Simulation summary

Crystal	Space group	Case	Method	Remark	Mean electron effective mass [m_e]	measured
InGa3Se4	P1	-	PBE+D3(BJ)	-	0.18	-
3R-WS2	R3m	sheet, 3 layers	PBEsol	-	0.66	-
spinel ZnSc2O4	-	-	PBEsol	-	0.41	-
BN	P-6m2	-	rev-vdW-DF2	-	0.85	-
GaTeCl	Pnnm, no. 58	nanosheet, 1-layer-thick film	PBE+D3	-	0.31	-
HfSn2S4Se2	Cm	-	PBE+D3(BJ)	-	0.76	-
As2S2Se	I41md, no. 109	-	PBEsol+D3	doubtful: it relaxed to a cell whose proportions differ from the given one's by over 8%	1.19	-
MgIn2Se4	R-3m, no. 166	nanosheet, 1-layer-thick film	PBEsol+D3	-	0.16	-
Sc2GaAlN4	Cm	-	LDA	-	0.38	-
NaLaHfSnO6	I-4, no. 82	-	SCAN	doubtful	0.72	-
Na2GeS3	Cmc21, no. 36	-	rSCAN	doubtful	0.52	-
YSc2AlN4	P2/m	-	mBJ	-	0.36	-
CaMgGe4O10	P1, no. 1	-	PBE	-	0.31	-
Mg3ZnCd2O6	Pm, no. 6	-	r2SCAN	-	0.26	-
CdCl2	R-3m, no. 166	nanosheet, 4 layers thick	LDA	-	0.36	-
GeHfSiO6	P2, no. 3	-	PBEsol	-	0.64	-
Sr4TeSe3	Pm-3m	-	rSCAN	-	0.37	-
Zr3Se2S4	-	nanosheet	r2SCAN	doubtful	0.50	-
Sn2SeO3	R-3m	-	r2SCAN	-	0.28	-
antimonselite (Sb2Se3)	-	-	optB88-vdW	-	0.34	electron mass 2.2 m_e
CdAl2S2O2	Imma, no. 74	-	r2SCAN	-	0.31	-
Ba2SeS3	P1	-	PBE	doubtful	0.30	-
GaAlIn2O6	R3, no. 146	-	PBEsol	-	0.23	-
Hg3AsSe3SI	P63mc, no. 186	-	r²SCAN+D3(BJ)	-	0.24	-
1T-HfS2	P-3m1	sheet, 1 layer	PBE+D3(BJ)	-	0.42	-
SnGeSi2O8	P1, no. 1	-	r2SCAN	-	0.67	-
Cu3TaSeS3	R3m, no. 160	-	PBE	-	1.24	-
Mg6SSe2Te3	Cm	-	PBE	-	0.21	-
ordered InSe0.75S0.25	Cm, no. 8	nanosheet, 2 layers thick	r²SCAN+D3(BJ)	-	0.19	-
MgZnCd3O5	Cm, no. 8	-	PBE+D3(BJ)	-	0.09	-
SiCO4	C2221, no. 20	-	optB88-vdW	-	0.58	-
Cd4Mg3ZnSe3Te5	Pm, no. 6	-	PW91	-	0.11	-